DFT results

Within LDA, YScSi2 (Amm2) is found to have a density of states within about 0.2 eV of the Fermi energy of 0.570 states/eV per atom and a Fermi-surface average of vF of 3.967 10⁵ m/s.

Hf3ZrSe8 (C2/m) was studied in r2SCAN (remark: without LO-TO splitting), where its highest-frequency Γ mode without LO–TO splitting equals 243 cm-1.